Formula  Symmetry  Theory  Result
Nd2Cu(SO4)2(TeO3)2  P-1  r2SCAN+U  occupation n_5p per Te atom 1.9; tellurium 5p band centre (filled states only, valence band top at zero) -3.90 eV; occupation n_3p per S atom 1.2; sulfur 3p band centre (filled states only, valence band top at zero) -6.43 eV; occupation n_2p per O atom 4.9; oxygen 2p band centre (filled states only, valence band top at zero) -2.79 eV
Cr4InGeN2  P-6m2  DFT (r2SCAN)  density of states at the Fermi level 0.39 per eV per atom
monoclinic penkvilksite (Na2TiSi4O11·2H2O)  -  DFT (r2SCAN)  Ti quadrupolar coupling magnitude 21.3 MHz; highest nuclear quadrupole resonance frequency of titanium 4.08 MHz
Ag(XeF2)2(PF6)  I4/mcm  r2SCAN+rVV10  C11 41.0 GPa; C12 30.8 GPa; C13 34.1 GPa; C33 59.4 GPa; C44 21.4 GPa; C66 22.1 GPa
Sc6GeSe3S2  C2/m  hybrid DFT (HSE06)  calculated band-gap energy 0.00 eV
ZnInGa2  P4/mmm  DFT (r2SCAN)  real relative permittivity (n² − k²) at 633 nm -54; optical dielectric constant (imaginary part, 633 nm) 20
ScAu5  Cmmm  DFT (r2SCAN)  calculated band-gap energy 0.00 eV
PtTiF6  C2/m  r2SCAN+rVV10  energy above the convex hull 94 meV per atom; cohesive energy Ec 4.69 eV/atom; mass per unit volume 5.55 g/cc; formation energy E_f calculated with spin–orbit coupling (SOC) -2.648 eV/atom
Tl2PbTcBr8  P2/m  r2SCAN+rVV10  average volume per atom 34.4 Å^3/atom
Sc6NiRu  I4/mmm  DFT (r2SCAN)  average Bader volume per Sc atom 17.8 Å3; average Bader volume per Ni atom 24.8 Å3; average Bader volume per Ru atom 31.4 Å3
LuTiO3  Pnma  r2SCAN+U  net magnetization 0.21 T
NiCu14Sn  Amm2  DFT (r2SCAN)  occupation n_3d per Ni atom 9.0; EF-referenced center of mass of the occupied Ni 3d partial DOS -1.69 eV; occupation n_3d per Cu atom 9.8; EF-referenced center of mass of the occupied Cu 3d partial DOS -3.06 eV; occupation n_5s per Sn atom 1.5; EF-referenced center of mass of the occupied Sn 5s partial DOS -8.71 eV
Ba2Sr8Mg  P4/mmm  DFT (r2SCAN)  ΔEf 0.03 eV/atom
Ti2AsSe2  R-3m  r2SCAN+rVV10  calculated band-gap energy 0.00 eV
Ce2PuTaN6  P2_1/c  DFT (r2SCAN)  on-site magnetic moment m_Ce 0.11 μB; on-site magnetic moment m_Pu 2.76 μB
YCo2Si2  I4/mmm  DFT (r2SCAN)  real relative permittivity (n² − k²) at 633 nm -2.7; optical dielectric constant (imaginary part, 633 nm) 14